First-principles data

Q: What does r2SCAN meta-GGA give for interstitial Ta in InAlP2 (P-4m2)?
A: The tantalum Bader net charge at a total defect charge of +4 is 1.46 e, the tantalum Bader net charge at a total defect charge of +2 is 1.04 e, the tantalum Bader net charge at a total defect charge of +1 is 0.82 e, the tantalum Bader net charge at a total defect charge of 0 is 0.73 e and the tantalum Bader net charge at a total defect charge of -1 is 0.48 e.